Simulation summary

We ran LAK on r2SCAN geometries on a Zn atom (neighbours O at 1.90, 1.93, 1.98 and 2.03 Å; nearest metal Ga at 2.99 Å; 2.45 Å from the defect) at interstitial H (charge +1; as a hydroxyl; nearest metals Ga at 2.3 Å, Zn at 2.5 Å, Zn at 2.5 Å, In at 2.6 Å and Zn at 2.7 Å) in amorphous-phase InGaZnO4 (remark: such values missed their lab check; a learned potential made the glass) and found that its quadrupole coupling C_Q of ⁶⁷Zn is 21.1 MHz and its field-gradient asymmetry η is 0.34.